DFT results

Compound; Space group; Functional; Mean atomic volume [Å³ per atom]
LiGaTeS; I212121; r2SCAN; 24.5